{"compound": "InGaZnO4 quenched into the amorphous state at 270 K ps⁻¹", "system": "O atom (bonded to 1 In and 3 Zn; 2.55 Å from the defect) at an O vacancy (charge 0; the missing O was bonded to 1 In and 3 Zn; nearest metals In at 1.4 Å, Zn at 1.7 Å, Zn at 2.1 Å, Zn at 2.4 Å and Ga at 3.7 Å)", "method": "DFT-r2SCAN", "remark": "not checked against measurements; a learned potential made the glass; with the core hole its sign may differ", "initial-state O 1s binding energy relative to the average for oxygen in the defect-free film [eV]": 0.71, "change in the atom's initial-state O 1s binding energy on introducing the defect [eV]": 0.48}